First-principles data

formula & symmetry & system & theory & remark & surface energy [J/m²] \\
\hline
Cs$_2$AgNbS$_4$ & Fddd, no. 70 & (012)-oriented surface & r2SCAN+rVV10 & - & 0.26 \\
BaPbTi$_2$O$_6$ & Amm2, no. 38 & (102)-oriented surface & r2SCAN & - & 1.07 \\
alpha-ZrPt & - & (111)-oriented surface & r2SCAN & - & 1.63 \\
Sr$_2$H$_2$Te & I4/mmm, no. 139 & (102)-oriented surface & r2SCAN & - & 0.53 \\
MgFe$_3$Cr$_8$O$_{16}$ & P$\bar{4}$m2, no. 115 & (110)-oriented surface & r2SCAN & - & 1.52 \\
TaMo$_2$ & I4/mmm, no. 139 & (112)-oriented surface & r2SCAN+rVV10 & - & 3.70 \\
Bi4Cu4W7O29(SeO3) & P1 & (1-10) surface & r2SCAN & - & 0.56 \\
Ti2Sn3O10 & Cmm2 & (010) surface & r2SCAN+rVV10 & - & 1.16 \\
NbW$_7$ & Im$\bar{3}$m, no. 229 & (211)-oriented surface & r2SCAN & - & 3.64 \\
Mg$_2$NiO$_3$ & C2/m, no. 12 & (10$\bar{1}$)-oriented surface & r2SCAN+U+rVV10 & - & 1.31 \\
Sc3ZnGa2 & P-3m1 & (12-34) surface & r2SCAN & - & 1.43 \\
Ti3Nb2Ga3 & P63/mcm & (11-22) surface & r2SCAN & - & 2.07 \\
TlCu$_2$Te$_3$ & Cc, no. 9 & (110)-oriented surface & r2SCAN+rVV10 & - & 0.53 \\
Ge$_2$P$_2$Se$_5$ & P$\bar{3}$m1, no. 164 & (01$\bar{1}$1)-oriented surface & r2SCAN+rVV10 & perhaps lowered by a distortion & 0.23 \\
CuAu-I In$_{0.5}$Al$_{0.5}$As & - & (112)-oriented surface & r2SCAN & - & 0.69 \\
B2 ScAl & Pm-3m & (210) surface & r2SCAN+rVV10 & - & 1.72 \\